Computed values

compound & symmetry & case & theory & remark & result & experiment \\
\hline
LiAgF$_2$ & R$\bar{3}$m & - & DFT-PBEsol & - & volume 11.7 Å³/atom & - \\
TaWMoN$_3$ & Pmn2$_1$ & neutral vacancy on the tantalum sublattice (V$_\text{Ta}$), 24 atoms per supercell, pure elements as reference & MACE-MPA-0 (machine-learned potential) & - & formation energy 1.38 eV & - \\
Ti4HfRuC2N4 & C2 & - & PBE+D3(BJ)-ATM & - & theoretical band gap 0.00 eV & - \\
Fe$_2$PtNi$_3$ & P4/mmm & (110) surface, 5.4-Å-thick slab & WC & - & work function 4.63 eV & - \\
Ti$_2$NbTa$_2$C$_5$ & R3m & hafnium on the tantalum site (Hf$_\text{Ta}$) (site 2 of 2), 16.7% Hf-doped & DFT-PBEsol & - & lattice constant a 3.116 Å; lattice constant c 38.01 Å; mean distance from the doped site to its 6 nearest neighbours 2.240 Å; change in volume per atom 0.685 % & - \\
ordered Mg$_{0.5}$Zn$_{0.5}$O & R3m & +3% biaxial strain in the (0001) plane ({111} of the parent cubic lattice) & hybrid DFT (HSE06) & - & theoretical widest gap near the Fermi level 3.155 eV; theoretical gap between filled and empty levels 3.155 eV & Mg0.5Zn0.5O (alloy): band gap = 4.5 eV (film) \\
PbSn$_4$Se$_5$ & I4/mmm & (110) surface, 12.0-Å-thick slab & DFT-PBEsol & - & mean distance to the nearest neighbour 2.802 Å; distance between the film's outermost nuclei 9.059 Å; shortest distance between two atoms 2.775 Å & - \\
LiAc4HgGe2 & R-3m & Ba substituting for Ac (8-fold site), 25% Ba & DFT (r2SCAN) & - & density of states within about 0.4 eV of the Fermi level 0.724 states/eV per atom & - \\
ordered CdTe$_{0.125}$Se$_{0.875}$ & P3m1 & - & DFT-PBE & - & density 5.372 g/cm³; mean distance to the nearest neighbour 2.694 Å; lattice constant a 8.839 Å; lattice constant c 7.216 Å; mean distance from Te to its 4 nearest neighbours 2.826 Å; mean distance from Se to its 4 nearest neighbours 2.690 Å & - \\
ordered InP$_{0.4}$As$_{0.4}$Sb$_{0.2}$ & I$\bar{4}$m2 & (100) surface, 8.6-Å-thick slab & DFT-PBEsol & - & surface energy 0.54 J/m2 & - \\
sodium lanthanum oxide & I4$_1$/amd & (110) surface, 8.5-Å-thick slab & PBE+rVV10L & doubtful: it includes the strain energy of another functional's geometry & surface energy 1.30 J/m2 & - \\
YBiSSe2 & R3m & sheet, 2 layers & PBE+D3(BJ) & doubtful & electron affinity 4.19 eV & - \\